compound & case & functional & remark & energy relative to 0.75 rock-salt MgO + 0.25 wurtzite ZnO [meV per formula unit] \\
\hline
Zn-doped rock-salt MgO (4 Zn replacing Mg in 16 formula units) & one quasi-random cell, stress-free & HSE06 on r²SCAN+rVV10 geometries & not checked against measurements & 62.0 \\